Computed values

Formula; Space group; experimental value; Functional; Result
aluminium antimonide; F-43m, No. 216; electronic permittivity = 10.2 (cubic); HSEsol; "ε_∞ 9.98; lowest optical phonon frequency at Γ 323 cm^-1; highest Γ-point phonon frequency including LO–TO splitting 343 cm^-1"
Mn-Ga-Al compound MnGaAl; Amm2, No. 38; -; r²SCAN+DMFT at 600 K with a fixed double counting; "relative change in resistivity for a tenfold reduction in the assumed scattering rate 28 %; paramagnetic DMFT electronic thermal conductivity at 600 K 11.3 W m-1 K-1"
scandium zirconium nitride Sc2ZrN3; I4/mmm, No. 139; -; DFT-r2SCAN; magnetic moment 0.00 μB per atom
CdSb2S4; C2/m, No. 12; -; DFT-HSE06; computed energy band gap 2.08 eV